[GGA-PBEsol] ordered Ga0.5Al0.5N (R-3m) (remark: doubtful): hole effective mass (harmonic mean over directions) = 0.863 m_e
[revPBE] Sc2AlN3 (I4/mmm), +3% uniaxial strain along [001]: hole effective mass (harmonic mean over directions) = 0.338 m_e, ΔE vs. the undeformed cell = 7.365 meV atom⁻¹, tension-positive uniaxial stress = 7.014 GPa
[GGA-PBEsol] antifluorite Li2S (Fm-3m), +2.4% biaxial strain in the (111) plane: hole effective mass (harmonic mean over directions) = 0.722 m_e, polycrystalline shear modulus in the Voigt-Reuss-Hill approximation = 31.43 GPa, Hill-averaged Young's modulus = 73.13 GPa, ΔE vs. the undeformed cell = 5.042 meV atom⁻¹, direction-averaged in-plane stress σ_ip (positive for tension) = 2.135 GPa
[GGA-PBEsol] ordered AlAs0.5Sb0.5 (P-4m2), pressure: 3 GPa: hole effective mass (harmonic mean over directions) = 0.204 m_e